| compound | space group | theory | theoretical bandgap energy [eV] |
|---|---|---|---|
| Cs$_{2}$CdF$_{4}$ | I4/mmm | PBE0@PBE | 6.8 |
| NaLiPtH$_{4}$ | I$\bar{4}$m2 | PW91 | 2.1 |